Computed values

crystal	symmetry	case	method	remark	result
ZrNiSn	P63mc	on the lattice of ZrPdSn	HSE06 hybrid DFT	-	DOS near EF (about ±0.2 eV) 0.163 states/eV per atom
B3 BeS	-	-2% uniaxial strain parallel to [001]	PET-OMat-S (machine-learned potential)	-	volume per atom 14.4 Å³ per atom
ordered Sr₀.₅Ca₀.₅PdGa	P3̄m1	-	DFT (PBEsol)	without LO-TO splitting	highest-frequency Γ mode without LO–TO splitting 209 cm-1
MgSnAsP	I2₁2₁2₁	-	r2SCAN+D3(BJ)	doubtful: it includes the strain energy of another functional's geometry	ΔHf -0.40 eV/atom